First-principles data

When a Ga atom (neighbours O at 1.87, 1.90, 1.92 and 2.02 Å; H at 1.67 Å; nearest metal Zn at 2.92 Å; 1.68 Å from the defect) at an O vacancy holding one H (charge +1; as H on metal; the missing O was bonded to 3 In and 1 Ga; nearest metals Ga at 1.7 Å, In at 2.3 Å, In at 2.6 Å, In at 2.7 Å and In at 3.3 Å) in amorphous In-Ga-Zn-O (In:Ga:Zn = 3:1:1) is calculated with r2SCAN ΔSCF (remark: not checked against measurements; a learned potential made the glass; without the cell's charged background, about 0.2 eV higher per unit of positive charge), the Ga 2p XPS binding energy shift vs. the mean over Ga atoms in the defect-free film is -0.06 eV. We ran HSE06 ΔSCF on r2SCAN geometries on a vacancy–S defect pair (VN–SN) in wurtzite gallium(III) nitride [P6<sub>3</sub>mc, hexagonal] (charge 0, atom: Ga with 2 N at 1.96 to 1.97 Å, 1 S at 2.40 Å and 1 Ga at 2.47 Å, 1.7 Å from the defect) (remark: such values missed their lab check, which had only other elements) and found that its Ga 2p core-level shift relative to the perfect crystal is -0.21 eV. We ran r2SCAN ΔSCF on a Ga atom (neighbours O at 1.80, 1.86, 1.86 and 1.92 Å; nearest metal Ga at 2.72 Å; 2.75 Å from the defect) at an O vacancy (charge +2; the missing O was bonded to 2 Ga and 1 Zn; nearest metals Ga at 1.6 Å, Zn at 1.9 Å, Zn at 2.5 Å, Ga at 2.8 Å and Zn at 3.1 Å) in a-InGaZnO<sub>4</sub> (remark: not checked against measurements; a learned potential made the glass; includes a lasting rearrangement of the glass; without the cell's charged background, about 0.2 eV higher per unit of positive charge) and found that its Ga 2p XPS binding energy shift vs. the mean over Ga atoms in the defect-free film is 0.24 eV. When a Ga atom (with a share of the trapped electrons; neighbours O at 1.87, 1.88 and 1.95 Å; nearest metal Ga at 2.44 Å; 1.71 Å from the defect) at an O vacancy holding one H (charge -1; as H on metal; the missing O was bonded to 3 Ga; nearest metals Ga at 1.5 Å, Ga at 1.7 Å, Ga at 2.2 Å, Ga at 2.9 Å and Ga at 3.4 Å) in amorphous Ga2O3 is calculated with LAK ΔSCF on r2SCAN geometries (remark: not checked against measurements; a learned potential made the glass; metals trap two of the electrons, and in HSE06 such forms are almost never as stable as charge +1; includes a lasting rearrangement of the glass; without the cell's charged background, about 0.2 eV higher per unit of positive charge), the Ga 2p XPS binding energy shift vs. the mean over Ga atoms in the defect-free film is -0.55 eV. We ran PBEsol ΔSCF on HSE06 geometries on a Ga atom (bonded to 5 O at 1.91 to 1.97 Å; 0.3 Å into the amorphous InGaZnO4 from the interface) in a stack of amorphous SiO<sub>2</sub> film on amorphous InGaZnO<sub>4</sub> (remark: atoms' shifts narrowly missed their lab check; one small model of the interface) and found that its ΔBE(Ga 2p) vs. the amorphous InGaZnO<sub>4</sub> interior mean is 0.44 eV, its Ga 2p binding energy shift without final-state screening, measured from the average line inside the amorphous InGaZnO<sub>4</sub> is 0.12 eV and its final-state part of the Ga 2p CLS (vs. a-InGaZnO<sub>4</sub> interior mean) is 0.32 eV. We ran HSE06 ΔSCF on r2SCAN geometries on a Ga atom (neighbours O at 1.80, 1.83 and 1.85 Å; H at 1.69 Å; nearest metal Ga at 3.11 Å; 1.69 Å from the defect) at an O vacancy holding one H (charge +1; as H on metal; the missing O was bonded to 2 In and 2 Ga; nearest metals Ga at 2.0 Å, In at 2.1 Å, Ga at 2.3 Å, In at 2.7 Å and Ga at 3.3 Å) in amorphous In-Ga oxide (In:Ga = 3:1) (remark: not checked against measurements; a learned potential made the glass; without the cell's charged background, about 0.2 eV higher per unit of positive charge) and found that its Ga 2p XPS binding energy shift vs. the mean over Ga atoms in the defect-free film is -0.08 eV. When a B-on-Ga substitution (BGa) in ZB gallium(III) arsenide (charge 0, atom: Ga with 4 As at 2.45 to 2.49 Å, 3.9 Å from the defect) is calculated with HSE06 ΔSCF on r2SCAN geometries (remark: such values missed their lab check, which had only other elements; one k-point can split like atoms by about 0.3 eV), the Ga 2p core-level shift relative to the perfect crystal is 0.01 eV. We ran HSE06 ΔSCF on r2SCAN geometries on a Ga atom (neighbours O at 1.85, 1.88, 1.95, 1.96 and 2.01 Å; nearest metal Zn at 2.80 Å) in amorphous In-Ga-Zn-O (In:Ga:Zn = 1:1:2) (pristine, quenched model 1) (remark: not checked against measurements; a learned potential made the glass) and found that its Ga 2p XPS binding energy shift vs. the mean over Ga atoms in the defect-free film is -0.20 eV. When a Ga atom (with a share of the trapped electrons; neighbours O at 1.82, 1.88 and 1.93 Å; nearest metal Ga at 2.35 Å; 4.18 Å from the defect) at interstitial H (charge -1; as a hydroxyl; nearest metals Zn at 2.3 Å, Zn at 2.4 Å, Ga at 2.4 Å, Zn at 2.7 Å and Zn at 2.9 Å) in amorphous In-Ga-Zn oxide (In:Ga:Zn = 1:3:6) is calculated with HSE06 ΔSCF on r2SCAN geometries (remark: not checked against measurements; a learned potential made the glass; metals trap two of the electrons, and in HSE06 such forms are almost never as stable as charge +1; without the cell's charged background, about 0.2 eV higher per unit of positive charge), the Ga 2p XPS binding energy shift vs. the mean over Ga atoms in the defect-free film is -0.52 eV. When a random atom in amorphous In-Ga-Zn-O (In:Ga:Zn = 5:1:6) (undefected) is calculated with r2SCAN ΔSCF (remark: not checked against measurements; a learned potential made the glass), the Ga 2p ⟨ΔE<sub>b</sub>⟩ over 8 sites (zero at the mean Ga binding energy of the film without defects) is -0.04 eV, the minimum ΔE<sub>B</sub>(Ga 2p) over 8 sites, referenced to the mean for Ga in the defect-free film is -0.20 eV, the Ga 2p BE shift vs. the defect-free film's Ga mean (highest of 8 sites) is 0.16 eV, the 1σ scatter in ΔE<sub>B</sub>(Ga 2p) over 8 sites is 0.13 eV, the Ga 2p ⟨ΔE<sub>b</sub>⟩ over the 5 sites with bonds to 4 O (zero at the mean Ga binding energy of the film without defects) is -0.04 eV and the Ga 2p ⟨ΔE<sub>b</sub>⟩ over the 3 sites with bonds to 5 O (zero at the mean Ga binding energy of the film without defects) is -0.03 eV. When a metal with a share of the trapped electrons at interstitial H (charge -1; with two electrons trapped on metals) in amorphous In-Ga-Zn oxide (In:Ga:Zn = 4:2:3) is calculated with r2SCAN ΔSCF (remark: not checked against measurements; a learned potential made the glass; without the cell's charged background, about 0.2 eV higher per unit of positive charge; some sites include a lasting rearrangement of the glass; most sites are probably less stable than at charge +1), the Ga 2p XPS binding-energy shift from the element's average in the defect-free film (mean over 4 Ga-occupied sites) is -0.35 eV, the lowest shift in Ga 2p core-electron binding energy (ΔCEBE) among 4 gallium sites, measured from the gallium mean in the defect-free film is -0.55 eV and the maximum ΔE<sub>B</sub>(Ga 2p) over 4 Ga-occupied sites, referenced to the mean for Ga in the defect-free film is -0.15 eV. When a Ga atom (neighbours O at 1.82, 1.83, 1.84 and 1.93 Å; nearest metal Ga at 3.09 Å) in amorphous In-Ga-Zn oxide (In:Ga:Zn = 1:3:2) (defect-free, quenched sample 5) is calculated with r2SCAN ΔSCF (remark: not checked against measurements; a learned potential made the glass), the Ga 2p XPS binding energy shift vs. the mean over Ga atoms in the defect-free film is -0.11 eV.